CaTiO3 (perovskite, 8 f.u.) with In-for-Ti substitution (×2) and O vacancy (×1), most favorable arrangement found, cell and ions relaxed, space group P1, referred to pseudo-cubic axes a ≤ b ≤ c by r2SCAN+rVV10 (remark: this method missed its lab check; the cell is polar, so this may be a frozen ferroelectric's response) => soft-mode frequency ωs in the a direction 98 1/cm, frequency of the b-polarised soft phonon 95 1/cm, frequency of the c-polarised soft phonon 80 1/cm, soft-mode fraction of the ionic dielectric constant along a 0.19, fraction of the b-axis ionic permittivity due to the soft mode 0.15, relative contribution of the soft mode to the lattice dielectric constant along c 0.14
(La + P)-doped rutile TiO2 (16-f.u. cell, Ti sites substituted with 1 La and 1 P), lowest-energy arrangement identified, zero stress, space group P1, ideal rutile cell setting with a ≤ b by r2SCAN+rVV10 (remark: this method missed its lab check; the rutile cell is partly reconstructed; the rutile cell can't hold a distortion that may lower it; the cell is polar, so this may be a frozen ferroelectric's response; undoped rutile TiO2 comes out much too soft) => soft-mode frequency ωs in the a direction 46 1/cm, frequency of the b-polarised soft phonon 46 1/cm, frequency of the c-polarised soft phonon 83 1/cm, soft-mode fraction of the ionic dielectric constant along a 0.18, fraction of the b-axis ionic permittivity due to the soft mode 0.19, relative contribution of the soft mode to the lattice dielectric constant along c 0.14
perovskite SrTiO3 with 6 Nd for Sr and 6 Al for Ti in 8 formula units, one quasi-random cell, stress-free, space group Amm2, pseudocubic axes a ≤ b ≤ c by GGA-PBEsol (remark: the same calculation in r2SCAN+rVV10 missed its lab check; omits the quantum motion that keeps real SrTiO3 non-polar) => soft-mode frequency ωs in the a direction 170 1/cm, frequency of the b-polarised soft phonon 21 1/cm, frequency of the c-polarised soft phonon 21 1/cm, soft-mode fraction of the ionic dielectric constant along a 0.20, fraction of the b-axis ionic permittivity due to the soft mode 0.13, relative contribution of the soft mode to the lattice dielectric constant along c 0.13
rutile TiO2 with 1 La_Ti and 1 Li_i per 16-f.u. cell, lowest-energy arrangement identified, zero stress, space group P1, ideal rutile cell setting with a ≤ b by GGA-PBEsol (remark: the same calculation in r2SCAN+rVV10 missed its lab check; the rutile cell is partly reconstructed; the rutile cell can't hold a distortion that may lower it; the cell is polar, so this may be a frozen ferroelectric's response; undoped rutile TiO2 comes out much too soft) => soft-mode frequency ωs in the a direction 24 1/cm, frequency of the b-polarised soft phonon 24 1/cm, frequency of the c-polarised soft phonon 24 1/cm, soft-mode fraction of the ionic dielectric constant along a 0.76, fraction of the b-axis ionic permittivity due to the soft mode 0.52, relative contribution of the soft mode to the lattice dielectric constant along c 0.48
perovskite (SrZrO3)_8 containing 1 substitutional Cd at Sr positions, no residual stress, S.G. Pm, a ≤ b ≤ c in the pseudocubic frame by r2SCAN+rVV10 (remark: this method missed its lab check; the cell is polar, so this may be a frozen ferroelectric's response) => soft-mode frequency ωs in the a direction 193 1/cm, frequency of the b-polarised soft phonon 70 1/cm, frequency of the c-polarised soft phonon 148 1/cm, soft-mode fraction of the ionic dielectric constant along a 0.20, fraction of the b-axis ionic permittivity due to the soft mode 0.10, relative contribution of the soft mode to the lattice dielectric constant along c 0.13
8-formula-unit CaTiO3 perovskite supercell with 4 Bi substituted for Ca and 4 Sc for Ti, single SQS, fully relaxed, space group Cc, pseudocubic a ≤ b ≤ c by r2SCAN+rVV10 (remark: this method missed its lab check; the perovskite cell's tilts and polarity may come from its cation order; the cell is polar, so this may be a frozen ferroelectric's response) => soft-mode frequency ωs in the a direction 62 1/cm, frequency of the b-polarised soft phonon 62 1/cm, frequency of the c-polarised soft phonon 56 1/cm, soft-mode fraction of the ionic dielectric constant along a 0.11, fraction of the b-axis ionic permittivity due to the soft mode 0.11, relative contribution of the soft mode to the lattice dielectric constant along c 0.15
rock-salt-structured CaO with Ca-site Zn substitution (1 in 16 f.u.), fully relaxed, I4mm, pseudocubic setting, a ≤ b ≤ c by r2SCAN+rVV10 (remark: this method missed its lab check; functionals give different space groups) => soft-mode frequency ωs in the a direction 64 1/cm, frequency of the b-polarised soft phonon 64 1/cm, frequency of the c-polarised soft phonon 46 1/cm, soft-mode fraction of the ionic dielectric constant along a 0.50, fraction of the b-axis ionic permittivity due to the soft mode 0.50, relative contribution of the soft mode to the lattice dielectric constant along c 0.68
8-formula-unit CaTiO3 perovskite supercell with 1 Na substituted for Ca and 1 Ta for Ti, one SQS realization, zero-stress geometry, s.g. P1, a ≤ b ≤ c in pseudocubic notation by r2SCAN+rVV10 (remark: this method missed its lab check; the perovskite cell's tilts and polarity may come from its cation order; the cell is polar, so this may be a frozen ferroelectric's response; its force constants are noisier than usual) => soft-mode frequency ωs in the a direction 94 1/cm, frequency of the b-polarised soft phonon 49 1/cm, frequency of the c-polarised soft phonon 206 1/cm, soft-mode fraction of the ionic dielectric constant along a 0.29, fraction of the b-axis ionic permittivity due to the soft mode 0.70, relative contribution of the soft mode to the lattice dielectric constant along c 0.19
perovskite BaZrO3 with 2 Ta for Zr and 1 Ba vacancy in 8 formula units, lowest arrangement found, stress-free, space group R-3m, pseudocubic axes a ≤ b ≤ c by DFT-LDA (remark: the same calculation in r2SCAN+rVV10 missed its lab check) => soft-mode frequency ωs in the a direction 99 1/cm, frequency of the b-polarised soft phonon 99 1/cm, frequency of the c-polarised soft phonon 99 1/cm, soft-mode fraction of the ionic dielectric constant along a 0.16, fraction of the b-axis ionic permittivity due to the soft mode 0.16, relative contribution of the soft mode to the lattice dielectric constant along c 0.16
rock-salt MgO:Sc with 4 Sc substituting for Mg and 2 Mg vacancies, 16 formula units, lowest-energy config. found, stress = 0, SG C2/m, pseudocubic a ≤ b ≤ c by DFT-LDA (remark: the same calculation in r2SCAN+rVV10 missed its lab check) => soft-mode frequency ωs in the a direction 364 1/cm, frequency of the b-polarised soft phonon 364 1/cm, frequency of the c-polarised soft phonon 216 1/cm, soft-mode fraction of the ionic dielectric constant along a 0.16, fraction of the b-axis ionic permittivity due to the soft mode 0.16, relative contribution of the soft mode to the lattice dielectric constant along c 0.17
perovskite (SrTiO3)_8 containing 2 substitutional Pb at Sr positions, single SQS realization in space group Pm, no external stress, a ≤ b ≤ c in the pseudocubic frame by DFT-LDA (remark: the same calculation in r2SCAN+rVV10 missed its lab check; the cell is polar, so this may be a frozen ferroelectric's response; omits the quantum motion that keeps real SrTiO3 non-polar) => soft-mode frequency ωs in the a direction 30 1/cm, frequency of the b-polarised soft phonon 47 1/cm, frequency of the c-polarised soft phonon 47 1/cm, soft-mode fraction of the ionic dielectric constant along a 0.62, fraction of the b-axis ionic permittivity due to the soft mode 0.21, relative contribution of the soft mode to the lattice dielectric constant along c 0.13
perovskite BaTiO3 with 1 Na for Ba and 1 Nb for Ti in 8 formula units, one quasi-random cell, stress-free, space group R3m, pseudocubic axes a ≤ b ≤ c by r2SCAN+rVV10 (remark: this method missed its lab check; the cell is polar, so this may be a frozen ferroelectric's response) => soft-mode frequency ωs in the a direction 74 1/cm, frequency of the b-polarised soft phonon 74 1/cm, frequency of the c-polarised soft phonon 74 1/cm, soft-mode fraction of the ionic dielectric constant along a 0.18, fraction of the b-axis ionic permittivity due to the soft mode 0.18, relative contribution of the soft mode to the lattice dielectric constant along c 0.18
rock-salt-structured CaO with Ca-site Be substitution (4 in 16 f.u.), one SQS realization, zero-stress geometry, s.g. P1, a ≤ b ≤ c in pseudocubic notation by GGA-PBEsol (remark: the same calculation in r2SCAN+rVV10 missed its lab check) => soft-mode frequency ωs in the a direction 356 1/cm, frequency of the b-polarised soft phonon 348 1/cm, frequency of the c-polarised soft phonon 319 1/cm, soft-mode fraction of the ionic dielectric constant along a 0.07, fraction of the b-axis ionic permittivity due to the soft mode 0.07, relative contribution of the soft mode to the lattice dielectric constant along c 0.12
(Bi, F) co-doped rutile TiO2 with 1 Bi replacing Ti and 1 F replacing O in 16 formula units, lowest-energy supercell configuration found, free of stress, orthorhombic Fmm2, axes of the undistorted rutile cell, a ≤ b by DFT-LDA (remark: the same calculation in r2SCAN+rVV10 missed its lab check; the rutile cell can't hold a distortion that may lower it; functionals disagree on whether it's polar; the cell is polar, so this may be a frozen ferroelectric's response; undoped rutile TiO2 comes out much too soft) => soft-mode frequency ωs in the a direction 65 1/cm, frequency of the b-polarised soft phonon 65 1/cm, frequency of the c-polarised soft phonon 32 1/cm, soft-mode fraction of the ionic dielectric constant along a 0.58, fraction of the b-axis ionic permittivity due to the soft mode 0.58, relative contribution of the soft mode to the lattice dielectric constant along c 0.84
perovskite (CaTiO3)_8 containing 1 substitutional Pb at Ca positions, no residual stress, S.G. Pm, a ≤ b ≤ c in the pseudocubic frame by DFT-LDA (remark: the same calculation in r2SCAN+rVV10 missed its lab check; the perovskite cell's tilts and polarity may come from its cation order; the cell is polar, so this may be a frozen ferroelectric's response) => soft-mode frequency ωs in the a direction 85 1/cm, frequency of the b-polarised soft phonon 84 1/cm, frequency of the c-polarised soft phonon 111 1/cm, soft-mode fraction of the ionic dielectric constant along a 0.16, fraction of the b-axis ionic permittivity due to the soft mode 0.36, relative contribution of the soft mode to the lattice dielectric constant along c 0.19
perovskite BaZrO3 with 1 Y_Zr and 1 Ta_Zr substitutions in 8 formula units, lowest-energy config. found, stress = 0, SG P4/m, pseudocubic a ≤ b ≤ c by DFT-LDA (remark: the same calculation in r2SCAN+rVV10 missed its lab check) => soft-mode frequency ωs in the a direction 98 1/cm, frequency of the b-polarised soft phonon 98 1/cm, frequency of the c-polarised soft phonon 130 1/cm, soft-mode fraction of the ionic dielectric constant along a 0.32, fraction of the b-axis ionic permittivity due to the soft mode 0.32, relative contribution of the soft mode to the lattice dielectric constant along c 0.32